compound	system	method	remark	result
the first transition state in the aqueous cleavage of the Si-N bond of Si(NH2)(OH)2-NH2 (a cluster model of silicon nitride) by H3PO4	3 further explicit waters, etchant at 1 mol/L, associative path; at this point: Si-O forms	B3LYP-D4/C-PCM	-	Si-N bond distance (bond to the leaving group) 1.854 angstrom; unsigned wavenumber of the imaginary mode 89 cm-1; internuclear distance of the nascent Si–O bond 2.698 angstrom; ∠(forming bond, bond to LG) 169 degrees
dissociative electron attachment to gas-phase Nb(O)H₃ yielding NbH₃⁻ + O	-	CCSD(T)//ωB97X-D3(BJ)	not checked against measurements; some of this molecule's thresholds have a large triples correction	thermochemical threshold at 0 K 6.80 eV